DFT results

r²SCAN+rVV10 run on t-phase (P42/nmc) ZrO2 with an uncompensated O-vacancy concentration of 1.56% of O sites, sharing the in-plane lattice of the polar phase's (111) film at +2% biaxial strain, in the orientation where its own energy is lowest, Zr32O63 computational cell finished: mean biaxial stress (tension positive) = 4.4 GPa